Calculated properties

crystal  space group  method  result
Ni4AuGa  C2/m  r2SCAN  nearest neighbours (Ni–Ni) 2.48 Å; nearest neighbours (Ni–Ga) 2.51 Å; nearest neighbours (Ni–Au) 2.58 Å
CoTa4S8  No. 194  r2SCAN  states at the Fermi level per eV per atom of its element (Co 3d) 0.31; states at the Fermi level per eV per atom of its element (Ta 5d) 0.62; states at the Fermi level per eV per atom of its element (S 3p) 0.11
Mg8Ni2In  No. 12  r2SCAN  nearest neighbours (Mg–Ni) 2.62 Å; nearest neighbours (Mg–In) 2.92 Å
LaY2Pt2AgIn3  Amm2  r2SCAN  shear modulus 39.2 GPa; Young's modulus 103 GPa; Poisson ratio 0.31; density 9.34 g/cm³; hydrostatic bulk modulus 92.0 GPa; universal anisotropy index 0.61